polar orthorhombic (Pca21) ZrO2 with Ti on 6.25% of the cation sites, (111) film at +2% biaxial strain, one quasi-random Zr30Ti2O64 cell, lowest unconstrained path found for polarization reversal in 32 formula units
functional: PBEsol
remark: not checked against measurements
ferroelectric switching barrier: 14.1 meV per formula unit

amorphous In-Ga-Zn oxide (In:Ga:Zn = 1:3:6), O atom (bonded to 2 In, 1 Ga and 1 Zn; 3.58 Å from the defect) at interstitial H (charge +1; as a hydroxyl; nearest metals Ga at 2.3 Å, Zn at 2.5 Å, In at 2.6 Å, In at 2.9 Å and Ga at 2.9 Å)
functional: HSE06 on r²SCAN geometries
remark: such values missed their lab check; a learned potential made the glass
¹⁷O quadrupole coupling constant (C_Q): -3.41 MHz

CF on Ir(111) bearing a (2×2) quarter layer of O at fcc sites, coverage 0.98 per nm², reacted: split into CO (with O from the surface, on Ir) and F (on Ir), 1 C-F bond opened
functional: vdW-DF2
remark: not checked against measurements; other products may be lower
reactive adsorption energy relative to the gas-phase molecule (negative = exothermic): -5.64 eV

bare W(110), reaction AlMe3 → C3H8Al* + H* (by C-H scission; AlMe3 = trimethylaluminium) at a full inhibitor layer of (dimethylamino)trimethylsilane (bound by SiMe3(NMe2) → SiC5H14N* + ½ H2; 2.0 per nm²), 1.48 nm² cell, gas at 10 Pa
functional: transition-state theory on optB88-vdW//r²SCAN+rVV10
remark: not checked against measurements; from a constrained structure, not a true saddle; other bonds change too; the top may be a constrained point on the way into the layer; with estimated vibrations
activation energy of the reaction from the adsorbed state, from the local Arrhenius slope at 250 °C: 0.27 eV
log10 of the first-order rate constant for reaction of the adsorbed species, in s⁻¹, at 250 °C: 9.5
log10 k$_r$ (reverse reaction, k$_r$ in s⁻¹) at 250 °C: -2.2
decadic logarithm of the reaction probability per incident molecule at 250 °C: -2.1

beta-silicon carbide, Cr substitutional on Si, neutral defect with 2 unpaired electrons, concentration 1 × 10²⁰ cm⁻³
functional: r²SCAN + T-matrix and Boltzmann transport
remark: this method missed its lab check; leaves out scattering by the defect's spin or reorientation; may not be converged in the phonon mesh
phonon thermal conductivity at 200 K: 452 W/m-K
phonon thermal conductivity at 400 K: 216 W/m-K
phonon thermal conductivity at 600 K: 146 W/m-K

gaseous GeF3(OH), name: trifluoro(hydroxy)germane
functional: B2GP-PLYP-D3(BJ)//ωB97X-D3(BJ)
remark: not checked against measurements
first vertical ionization energy: 13.67 eV
adiabatic IP: 12.60 eV
adiabatic electron affinity EA_ad: 1.01 eV
anion vertical detachment energy: 3.34 eV

SiO$_2$/relaxed Si$_{0.75}$Ge$_{0.25}$(001), Si atom (bonded to 3 Si at 2.35 to 2.38 Å and 1 Ge at 2.42 Å; 1.9 Å into the Si0.75Ge0.25 from the interface) in a stack
functional: PBEsol ΔSCF on HSE06 geometries
remark: atoms' shifts narrowly missed their lab check; one small model of the interface; the alloy is an ordered stand-in; the frozen core made Si's shifts 12% too large in test molecules
Si 2p BE shift (reference: mean peak position inside the Si$_{0.75}$Ge$_{0.25}$): -0.01 eV
silicon 2p binding energy shift excluding final-state effects, measured from the average line inside the Si$_{0.75}$Ge$_{0.25}$: -0.07 eV
screening contribution to the Si 2p binding energy shift relative to the average in the Si$_{0.75}$Ge$_{0.25}$ interior: 0.06 eV

Si(110) with a chemisorbed hydrogen overlayer, band of the bend of SiH bonded to three Si (4 modes per cell) at the reacting site before the step H* + H* → H2(g) (at two bonded surface atoms (Si-H and Si-H)), lateral cell size 1.3 nm²
functional: r²SCAN+rVV10
ω$_{harm}$ (intensity-weighted mean): 634 cm⁻¹
harmonic wavenumber ν̃ of the deuterated analogue (D instead of H): 470 cm⁻¹